First-principles data

Crystal	Symmetry	Method	Result
FePdTeO6	P42nm	r²SCAN+U shifted to the HSE06 gap	index of refraction at 589 nm 1.82
RbOsV2O8	P-1, triclinic	r²SCAN shifted to the HSE06 gap	refractive index along c* at a wavelength of 589 nm 2.19; index of refraction at 589 nm along a principal axis tilted 23° from b 2.40; refractive index at 589 nm for light polarized at 49° to a 2.93
AmS2Cl2	C2/m, monoclinic	r²SCAN+rVV10 shifted to the HSE06 gap	index of refraction at 589 nm 1.58
NiSn3F9	Cc, monoclinic	r²SCAN+U shifted to the HSE06 gap	index of refraction at 589 nm 1.33
Li2AgTcCl8	C2/m, monoclinic	r²SCAN shifted to the HSE06 gap	index of refraction at 589 nm 1.79
Ba3MgRhO6	R-3c, rhombohedral	r²SCAN shifted to the HSE06 gap	index of refraction at 589 nm 1.59
AgAuBr2F3	P-1, triclinic	r²SCAN shifted to the HSE06 gap	index of refraction at 589 nm 2.32
double perovskite Ca2FeReO6	-	r²SCAN+U shifted to the HSE06 gap	index of refraction at 589 nm 1.07
CsVS3	P-1, triclinic	r²SCAN+rVV10 shifted to the HSE06 gap	refractive index at 589 nm for light polarized at 43° to a 2.34; refractive index at 589 nm for light polarized at 47° to a 2.67; index of refraction at 589 nm along a principal axis tilted 22° from b 2.97
InCrF3	P-1, triclinic	r²SCAN+U+rVV10 shifted to the HSE06 gap	index of refraction at 589 nm 4.56; birefringence at 589 nm 7.080
K4Ce3DyS8	R-3m, rhombohedral	r²SCAN+rVV10 shifted to the HSE06 gap	n_⊥c (λ = 589 nm) 2.11; index of refraction along c at a wavelength of 589 nm 1.99
Cs2AgCl5	I4mm, tetragonal	r²SCAN+rVV10 shifted to the HSE06 gap	index of refraction at 589 nm 0.31
WO2F	C2/c	r²SCAN+U shifted to the HSE06 gap	index of refraction at 589 nm 1.95
NaAgCuF5	C2/c, monoclinic	r²SCAN shifted to the HSE06 gap	index of refraction at 589 nm 0.86
RbUCl4	C2/c, monoclinic	r²SCAN+U shifted to the HSE06 gap	index of refraction at 589 nm 1.47
LiAu2F8	C2/m, monoclinic	r²SCAN+rVV10 shifted to the HSE06 gap	index of refraction at 589 nm 1.20